VCo3Se4 (#215) by revTPSS (remark: doubtful: it includes the strain energy of another functional's geometry) => formation energy from the elements -0.25 eV atom⁻¹
HCoOCl(11-20) (#186), 6.6-Å-thick slab by PBEsol => largest on-site spin moment 2.440 μ_B